BaIn₂Si₂ (P4mm, #99); PET-OMat-S (machine-learned potential); elastic stiffness constant C11: 49.84 GPa; elastic stiffness constant C12: 21.06 GPa; elastic stiffness constant C13: 23.32 GPa; elastic stiffness constant C33: 49.14 GPa; elastic stiffness constant C44: -5.67 GPa
ZnGeO2 (P4mm); DFT (LDA) (remark: doubtful: the cell is unstable against strain in DFT); elastic stiffness constant C11: 67.76 GPa; elastic stiffness constant C12: 103.4 GPa; elastic stiffness constant C13: 14.72 GPa; elastic stiffness constant C33: 23.61 GPa; elastic stiffness constant C44: -11.41 GPa
PbSiN₂ (P3m1, #156); MACE-MPA-0+D3(BJ) (machine-learned potential) (remark: doubtful: the cell is unstable against strain in DFT); elastic stiffness constant C11: 191.9 GPa; elastic stiffness constant C12: 70.54 GPa; elastic stiffness constant C13: 7.05 GPa; elastic stiffness constant C33: 19.71 GPa; elastic stiffness constant C44: -2.19 GPa
Rb₃PBr₆ (Fm3̄m, #225), at a pressure of 1 GPa; DFT-PBE; elastic stiffness constant C11: 44.62 GPa; elastic stiffness constant C12: 5.45 GPa; elastic stiffness constant C44: -8.02 GPa
CaPt₂Cd (Fm3̄m, #225); AM05 (remark: doubtful: the cell is unstable against strain in DFT); elastic stiffness constant C11: 71.95 GPa; elastic stiffness constant C12: 132.5 GPa; elastic stiffness constant C44: 63.13 GPa
Ba2BiTaS6 (R-3); PET-OMat-S (machine-learned potential); elastic stiffness constant C11: 89.01 GPa; elastic stiffness constant C12: 61.09 GPa; elastic stiffness constant C13: 39.61 GPa; elastic stiffness constant C33: 71.54 GPa; elastic stiffness constant C44: -11.02 GPa
Ti₄GeC₃ (P4̄3m, #215); r2SCAN+rVV10; elastic stiffness constant C11: 168.5 GPa; elastic stiffness constant C12: 125.5 GPa; elastic stiffness constant C44: -0.76 GPa
CeTi2Ge2Sb (P4mm); MACE-MPA-0 (machine-learned potential); elastic stiffness constant C11: 90.76 GPa; elastic stiffness constant C12: 62.00 GPa; elastic stiffness constant C13: 35.74 GPa; elastic stiffness constant C33: 87.92 GPa; elastic stiffness constant C44: -25.77 GPa
HfSi₅N₈ (I4̄, #82); DFT-PBE (remark: doubtful: the cell is unstable against strain in DFT); elastic stiffness constant C11: 249.4 GPa; elastic stiffness constant C12: 264.9 GPa; elastic stiffness constant C13: 174.7 GPa; elastic stiffness constant C33: 264.8 GPa; elastic stiffness constant C44: 118.4 GPa
NaPO₃ (R3m, #160); rev-vdW-DF2 (remark: doubtful: the cell is unstable against strain in DFT); elastic stiffness constant C11: 41.03 GPa; elastic stiffness constant C12: 20.33 GPa; elastic stiffness constant C13: 0.79 GPa; elastic stiffness constant C33: 33.27 GPa; elastic stiffness constant C44: -7.94 GPa
cubic HfO₂ (Fm3̄m, #225); DFT-PBEsol (remark: doubtful: two programs disagree under PBEsol); elastic stiffness constant C11: 595.8 GPa
Au₃Ag₂Cu₂Sn₂ (P3m1, #156); MACE-MPA-0 (machine-learned potential); elastic stiffness constant C11: 112.6 GPa; elastic stiffness constant C12: 90.92 GPa; elastic stiffness constant C13: 68.76 GPa; elastic stiffness constant C33: 106.8 GPa; elastic stiffness constant C44: 1.71 GPa
NaCuZnTe₂ (P4̄m2, #115); PET-OMat-S (machine-learned potential); elastic stiffness constant C11: 66.56 GPa; elastic stiffness constant C12: 20.48 GPa; elastic stiffness constant C13: 27.08 GPa; elastic stiffness constant C33: 64.09 GPa; elastic stiffness constant C44: -11.36 GPa
Sn₂CdSeTe₂ (P3m1, #156); PET-OMat-S (machine-learned potential); elastic stiffness constant C11: 48.60 GPa; elastic stiffness constant C12: 29.36 GPa; elastic stiffness constant C13: 15.44 GPa; elastic stiffness constant C33: 28.58 GPa; elastic stiffness constant C44: 1.07 GPa
ordered BaZr₀.₅Ti₀.₅Se₃ (P3̄m1, #164); PET-OMAD-S (machine-learned potential); elastic stiffness constant C11: 76.00 GPa; elastic stiffness constant C12: 29.87 GPa; elastic stiffness constant C13: 15.10 GPa; elastic stiffness constant C33: 82.76 GPa; elastic stiffness constant C44: -4.64 GPa
RuFeO₃ (R3m, #160); PET-OMat-S (machine-learned potential); elastic stiffness constant C11: 121.0 GPa; elastic stiffness constant C12: 57.76 GPa; elastic stiffness constant C13: 50.15 GPa; elastic stiffness constant C33: 132.7 GPa; elastic stiffness constant C44: -38.47 GPa; highest Γ-point phonon frequency of the simulation cell: 689.9 1/cm
pyrite-type PdS₂; DFT (r2SCAN) (remark: doubtful: the cell is unstable against strain in DFT); elastic stiffness constant C11: 87.19 GPa; elastic stiffness constant C12: 110.8 GPa; elastic stiffness constant C44: 35.61 GPa
B2 ScPt; RPBE; elastic stiffness constant C11: 183.6 GPa
ordered Hf₀.₂₅Ti₀.₂₅Zr₀.₅Se₂ (I4̄2m, #121); MACE-MPA-0 (machine-learned potential); elastic stiffness constant C11: 97.61 GPa; elastic stiffness constant C12: 85.14 GPa; elastic stiffness constant C13: 44.23 GPa; elastic stiffness constant C33: 104.7 GPa; elastic stiffness constant C44: -25.70 GPa
Co (Im3̄m, #229); DFT-PBEsol (remark: doubtful: the cell is unstable against strain in DFT); elastic stiffness constant C11: 201.5 GPa; elastic stiffness constant C12: 252.8 GPa; elastic stiffness constant C44: 151.7 GPa
MgIrAs₂ (R3m, #160); PET-OMat-S (machine-learned potential); elastic stiffness constant C11: 68.37 GPa; elastic stiffness constant C12: 88.42 GPa; elastic stiffness constant C13: 60.10 GPa; elastic stiffness constant C33: 78.22 GPa; elastic stiffness constant C44: -7.70 GPa
Ti (Im3̄m, #229); MACE-MPA-0 (machine-learned potential); elastic stiffness constant C11: 71.18 GPa; elastic stiffness constant C12: 94.95 GPa; elastic stiffness constant C44: 31.88 GPa
LiTlSnSb₂ (P4̄m2, #115); MACE-MPA-0 (machine-learned potential); elastic stiffness constant C11: 24.75 GPa; elastic stiffness constant C12: 20.26 GPa; elastic stiffness constant C13: 23.23 GPa; elastic stiffness constant C33: 38.92 GPa; elastic stiffness constant C44: -4.15 GPa
HgSn₂ (Fm3̄m, #225); DFT-PBEsol; elastic stiffness constant C11: 62.11 GPa; elastic stiffness constant C12: 48.95 GPa; elastic stiffness constant C44: -7.15 GPa
NaGaSeTe (P4/mmm, #123); PET-OMAD-S (machine-learned potential); elastic stiffness constant C11: 41.15 GPa; elastic stiffness constant C12: 68.32 GPa; elastic stiffness constant C13: 16.92 GPa; elastic stiffness constant C33: 110.1 GPa; elastic stiffness constant C44: 9.78 GPa
Rb5CuSe3 (P-62m); DFT-PBE; elastic stiffness constant C11: 22.73 GPa; elastic stiffness constant C12: 16.72 GPa; elastic stiffness constant C13: 0.88 GPa; elastic stiffness constant C33: 22.86 GPa; elastic stiffness constant C44: -1.07 GPa
C (R-3m); rev-vdW-DF2 (remark: doubtful: the cell is unstable against strain in DFT); elastic stiffness constant C11: 1034 GPa; elastic stiffness constant C12: 179.6 GPa; elastic stiffness constant C13: -5.32 GPa; elastic stiffness constant C33: 41.24 GPa; elastic stiffness constant C44: -65.11 GPa
Ga2SbPAs2 (I-4m2); PET-OMat-S (machine-learned potential); elastic stiffness constant C11: 75.59 GPa; elastic stiffness constant C12: 21.82 GPa; elastic stiffness constant C13: 42.97 GPa; elastic stiffness constant C33: 95.77 GPa; elastic stiffness constant C44: -141.6 GPa
PbHgSeTe (R3m); PET-MAD-S 1.6 (machine-learned potential); elastic stiffness constant C11: 60.19 GPa; elastic stiffness constant C12: 44.61 GPa; elastic stiffness constant C13: 36.23 GPa; elastic stiffness constant C33: 68.92 GPa; elastic stiffness constant C44: 4.48 GPa
PtSi (Pm3̄m, #221); PET-OMat-S (machine-learned potential); elastic stiffness constant C11: 169.8 GPa; elastic stiffness constant C12: 186.2 GPa; elastic stiffness constant C44: 2.27 GPa
WCo₂Al (Fm3̄m, #225); MACE-MPA-0 (machine-learned potential); elastic stiffness constant C11: 242.5 GPa; elastic stiffness constant C12: 251.0 GPa; elastic stiffness constant C44: 108.5 GPa
PdAu₂CdZn₄ (R3̄m, #166); PET-OMat-S (machine-learned potential); elastic stiffness constant C11: 144.7 GPa; elastic stiffness constant C12: 87.37 GPa; elastic stiffness constant C13: 66.58 GPa; elastic stiffness constant C33: 137.4 GPa; elastic stiffness constant C44: 11.98 GPa